First-principles data

Within transition-state theory on optB88-vdW//r2SCAN+rVV10 (no better than guessing on published processes), the initial uptake of bis(2,4-dimethylpentadienyl)ruthenium after the inhibitor acetic acid (100 Pa; a layer with a one-molecule gap in each cell wherever it stays, which leaves SiOCH with none) on clean Ru(0001) vs. SiOCH modelled as methylated a-SiO₂ with 2.8 Si-CH₃/nm² and 1.4 OH/nm² (precursor at 10 Pa) (remark: r2SCAN+rVV10 missed its lab check on sticking probabilities; first steps on ideal surfaces, not a film's selectivity; one patch of a glass that a learned potential made; the slab may have a lower form; this approach missed its lab check on selectivity; uptake on Ru(0001) is rough; uptake on SiOCH may be too low) is found to have a log10[uptake rate on Ru(0001) / uptake rate on SiOCH] at 150 °C of -12.6, a log10[uptake rate on Ru(0001) / uptake rate on SiOCH] at 250 °C of -10.7 and a log10[uptake rate on Ru(0001) / uptake rate on SiOCH] at 350 °C of -9.3.